Calculated properties

clean (100) facet of ZrN, ordered monolayer of the thiol C8H18S (R-SH → RS* + ½ H2, R = octyl), 4.77 molecules per nm², 1 per cell
functional: rev-vdW-DF2
remark: this kind of calculation missed its lab check; such tilts were far too large
chain tilt angle from the surface normal: 29 deg

bare TiN(100), ordered monolayer of the alcohol C10H5F17O (R-OH → RO* + ½ H2, R = 1H,1H,2H,2H-perfluorodecyl), 2.8 molecules per nm², 1 per cell
functional: rev-vdW-DF2
remark: this kind of calculation missed its lab check; such tilts were far too large
chain tilt angle from the surface normal: 48 deg

4H-polytype SiC(0001) with every topmost Si atom bearing one OH, ordered monolayer of the aminosilane C15H35NSi (O-H* + R-SiMe2(NMe2) → O-SiMe2R* + HNMe2, R = undecyl), 2.44 molecules per nm², 1 per cell
functional: rev-vdW-DF2
remark: this kind of calculation missed its lab check; on the hexagonally stacked one of this polytype's two terraces; such tilts were far too large
chain tilt angle from the surface normal: 61 deg

unmodified rhodium (111), ordered monolayer of the carboxylic acid C12H25NO2 (R-COOH → RCOO* + ½ H2, R = 11-aminoundecyl), 5.36 molecules per nm², 1 per cell
functional: rev-vdW-DF2
remark: this kind of calculation missed its lab check; such tilts were far too large
chain tilt angle from the surface normal: 4 deg